Computed values

At the RPBE level, 6.9 O atoms/nm² at the interface between CsCl-type NiAl(110) and CsCl-type NiAl(110) (stacking from bottom to top, close-packed rows parallel) (remark: the same calculation in r2SCAN missed its lab check; an idealized interface; the parted faces rebuild) shows an interface-stack work of separation, weakest plane of 2.13 J m-2. According to RPBE-D3//r²SCAN+rVV10, N2H4 on an amorphous SiO2 surface with an Si-CH3 density of 4.1 nm⁻² (molecularly adsorbed at 0.69 per nm²) (remark: not checked against measurements; one small patch, and a learned potential made the glass) has a binding energy to the surface (negative if bound) of -0.55 eV. At the HSE06 on r²SCAN geometries level, an O atom (bonded to 2 In and 1 Ga; 2.77 Å from the defect) at interstitial H (charge -1; as a hydroxyl; nearest metals Zn at 2.3 Å, In at 2.5 Å, In at 2.8 Å, Zn at 2.8 Å and Ga at 3.1 Å) in amorphous InGaZnO_x (In/Ga/Zn molar ratio 1/1/2) (remark: such values missed their lab check; a learned potential made the glass; it may ionize in a larger cell; metals trap two of the electrons, and in HSE06 such forms are almost never as stable as charge +1; includes a lasting rearrangement of the glass) shows an electric quadrupole coupling constant C_Q of the O-17 nucleus of 4.59 MHz. At the HSE06 level, absorbed moisture (a single H2O, molecular or as two -OH groups) in amorphous indium-gallium-zinc oxide with a metal atom ratio of 2:3:1 (at a site beside a void where it rests at charge 0 as two hydroxyls, with O bonded to In at 2.09 Å, In at 2.21 Å, and O bonded to Zn at 1.94 Å, In at 2.14 Å) (remark: a learned potential made the glass; not checked against measurements, and a related check on crystals missed; one site in one model) shows an E_2OH − E_molecule of -0.52 eV. According to PBEsol + Landauer transport, the hcp Ru(0001) / 3 atomic planes of Ta-terminated rock-salt TaN(111) / fcc Rh(111) junction (layers given from bottom to top, coincidence supercell of 4:3:4 surface cells, strain ≤ 0.3%, close-packed directions rotated by 30° then 30° from one crystal to the next) (remark: the same calculation in r2SCAN missed its lab check on sharp joins of pure metals; an idealized interface) has a resistance–area product (RA) of 0.976 fΩ m², an electron reflection coefficient R (mean), bottom Ru side incidence of 60.1 %, a ⟨R⟩ for electrons impinging from the top Rh lead of 69.6 % and a Landauer G/A of 0.6643 ×10¹⁵ S/m². According to RPBE, Si3N4 (P6_3/m) (β-Si3N4 prototype, compression ∥ [2-1-10], all other σ_ij = 0) (remark: not checked against measurements; the structure may change to another form before the highest stress; the functionals may not fail in the same way; the crystal gives way abruptly) has an ideal compressive strength σ_c (first local maximum in true stress) of 49.5 GPa and an engineering compression strain ε_peak corresponding to the peak stress of 26 %. At the RPBE on rescaled rev-vdW-DF2 geometries level, a single Al-for-Ni substitution (site depth 0.7 Å) in Ni-terminated δ-Ni2Si(100) (b < a < c setting, Al relaxes off-site) (remark: the same calculation in rev-vdW-DF2 missed its lab check on pure metals; reference state: a host atom moved far off its site) shows an impurity segregation energy, E(this site) − E(same site type 3.8 Å deep) of -0.54 eV. According to r²SCAN + a Boltzmann size-effect model, Ni3Sn (P6_3/mmc) ((10-11)-oriented single crystal, current in the (10-11) plane at 90° to [-12-10], completely diffuse boundary scattering at the surfaces) (remark: not checked against measurements; its bulk resistivity comes from a calculation that missed its lab check) has a resistivity of a 5 nm wide square wire at 295 K of 40.6 μΩ cm, a resistivity of a 10 nm wide square wire at 295 K of 26.4 μΩ cm and a resistivity of a 20 nm wide square wire at 295 K of 19.1 μΩ cm. According to r²SCAN+rVV10, trimethylindium adsorbed on a full inhibitor layer of butanethiol (bound by BuSH → C4H9S* + ½ H2; 5.9 per nm²) on Mo(110) (clean surface) (A = 1.54 nm² per cell) (remark: not checked against measurements) has an energy change on adsorption of the intact molecule (negative if bound) of -0.46 eV. At the HSE06 on r²SCAN geometries level, an O atom (bonded to 2 In and 2 Ga at 1.89 to 2.30 Å) in InGaZnO4 (amorphous, low density, 5.53 g/cm³) (quenched sample no. 7, free of defects) (remark: such values missed their lab check; a learned potential made the glass) shows an electric quadrupole coupling constant C_Q of the O-17 nucleus of 3.37 MHz. According to PBE0-D3(BJ)//ωB97X-D3(BJ), the gas-phase dissociative electron attachment e⁻ + Cu(OH)(dmap) → Cu(OH)⁻ + dmap (dmap: 1-dimethylamino-2-propoxo) (remark: not checked against measurements) has a thermodynamic threshold energy at 0 K of 2.22 eV. At the optB88-vdW//rev-vdW-DF2 level, surface-bound SiHI3 on silicon-terminated Mo3Si(110) (remark: the same calculation in rev-vdW-DF2 missed its lab check) shows a ΔE_ads (negative for stable adsorption) of -2.30 eV and a formation energy relative to HI(g), SiH4(g) and H2(g) of -4.37 eV. According to ωB97M-V/SMD//B3LYP-D4, hydrolysis of Si(OH)3–OSi(OH)F2 (a cluster mimicking SiO2) at the Si–O bond promoted by H3PO4(aq) (3 additional explicit water molecules, 1 M etchant, associative mechanism) (remark: this method missed its lab check) has an electronic energy of the exit-channel complex relative to the separated-reactant asymptote of -51.5 kJ/mol. At the optB88-vdW//rev-vdW-DF2 level, the reaction Al(EtCp)I2* → Al(EtCp)I* + I* on Al/Ir-terminated IrAl(110) (remark: this method puts whole depositions too far uphill) shows a ΔE_rxn (species adsorbed separately) of -0.36 eV. At the HSE06 on r²SCAN+rVV10 geometries level, zinc blende Al0.67Sc0.33N with Be on 4.17% of the cation sites and O on 4.17% of the anion sites (stress-free, one quasi-random Al30Sc16Be2N46O2 cell) (remark: not checked against measurements) shows an energy referenced to the wurtzite polymorph of 110.6 meV per formula unit. At the PBEsol + transition-state theory with r²SCAN vibrations level, CaSi (Cmcm) (at stoichiometry) (remark: the same calculation in r2SCAN missed its lab check on diffusion in compounds; a lower path may exist) shows an Arrhenius activation energy of the b-axis net-transport diffusion coefficient (not the tracer one) of Ca at 300 °C of 2.78 eV, a log₁₀(D_b / cm² s⁻¹) for net Ca transport at 100 °C (non-tracer) of -38.2, a log₁₀(D_b / cm² s⁻¹) for net Ca transport at 300 °C (non-tracer) of -25.0 and a log₁₀(D_b / cm² s⁻¹) for net Ca transport at 400 °C (non-tracer) of -21.4. According to RPBE//rev-vdW-DF2, the (100) surface of Mo5Si3 (I4/mcm) (outer planes as cut: Mo2Si2/Mo2/Si2/Mo2 at depths of 0.0/0.7/1.6/2.2 Å, axes: 9.7 × 9.7 × 4.9 Å) (remark: not checked against measurements) has a specific surface energy (at mid-range chemical potentials) of 2.76 J m-2. At the HSE06 level, sodium incorporated on the zirconium sublattice in ordered Hf0.5Zr0.5O2 (P-1) (chemically ordered alloy) shows a nearest-neighbour Na–O distance, charge state -3 of 2.19 Å and an off-center distance of the Na dopant, charge state -3 of 0.07 Å. According to HSE06 (relaxed in HSE06), fluorine substituting for oxygen in amorphous indium gallium zinc oxide (In:Ga:Zn = 1:3:6) (n-type limit (E_F at the CBM), chemical potentials set by ½F2 and ½O2, original first shell of the O site: Ga at 1.93 Å, Zn at 1.96, 1.99 and 2.05 Å) (remark: a learned potential made the glass; not checked against measurements; one site in one model) has an E_form, charge state +1 of -0.46 eV and an E_form, charge state -1 of 1.15 eV. At the binary-encounter-Bethe (BEB) theory on Hartree-Fock orbitals with an ωB97M-V threshold level, gaseous B(NH2)3 (name: triaminoborane) (remark: not checked against measurements) shows a total electron-impact ionization cross section Q_ion(10 eV) of 0.242 Å², a total electron-impact ionization cross section Q_ion(12 eV) of 0.807 Å², a total electron-impact ionization cross section Q_ion(15 eV) of 1.69 Å², a total electron-impact ionization cross section Q_ion(20 eV) of 3.49 Å², a total electron-impact ionization cross section Q_ion(30 eV) of 6.44 Å² and a total electron-impact ionization cross section Q_ion(50 eV) of 9.07 Å². At the HSE06 + Boltzmann transport with a constant mean free path level, CaRu2Ge2 (I4/mmm) (DFT-r2SCAN optimised crystal structure) (remark: the same calculation in r2SCAN missed its lab check; so anisotropic that a polycrystal's value can lie far from the mean) shows a 1/(e·abs(mean R_H)) at 295 K of 0.668 ×10²² cm⁻³ and a ratio of Hall mobility to mean free path (in nm) at 295 K of 3.31 cm2/V·s. At the r²SCAN+rVV10 level, one H2O molecule in a-Si2N2O (most stable location in one simulation box, center-to-nearest-atom distance in undisturbed glass: 2.23 Å, shortest contact: H···N 1.69 Å) (remark: not checked against measurements; a learned potential made the glass; for the intact gas, which may also react with the glass) shows a solution energy E_sol (gas-phase reference, negative = bound) of -0.75 eV and a zero-point energy correction to the solution energy of 0.12 eV. At the harmonic transition-state theory on rev-vdW-DF2 level, H transfer from adsorbed CHNH2 to the Si/Ti-terminated C54-TiSi2(131) surface (unit cell with a < b < c) to give CHNH* and H* (remark: this method missed its lab check on barriers) shows a decadic logarithm of the forward rate coefficient in s⁻¹ at 200 °C of 3.8, a decadic logarithm of the forward rate coefficient in s⁻¹ at 300 °C of 5.4, a decadic logarithm of the forward rate coefficient in s⁻¹ at 400 °C of 6.6 and a log10 of the backward rate constant in site⁻¹ s⁻¹ at 300 °C and unit coverages of 4.0. According to transition-state theory on optB88-vdW//r²SCAN+rVV10, the reaction SiMe2(NMe2)2 → C6H17N2Si* + H* (by C-H scission; SiMe2(NMe2)2 = bis(dimethylamino)dimethylsilane) on bare Ru(0001) (1.01 nm² cell, gas at 10 Pa) (remark: r2SCAN+rVV10 missed its lab check on sticking probabilities; assumes that the H is carried off) has a log10 of the net rate per site in s⁻¹ at 150 °C, for this reaction in the absence of competing ones of 4.3, a log10 of the net rate per site in s⁻¹ at 250 °C, for this reaction in the absence of competing ones of 4.3, a log10 of the net rate per site in s⁻¹ at 350 °C, for this reaction in the absence of competing ones of 4.2 and a log10 of the net rate per site in s⁻¹ at 450 °C, for this reaction in the absence of competing ones of 4.2.